Computed values

When S diffusion along the Σ5 (001) twist grain boundary in fcc Cu is calculated with DFT-PBEsol (remark: the same calculation in r2SCAN missed its lab check), the migration energy of the S–vacancy pair on Cu sites along [-130] is 0.48 eV.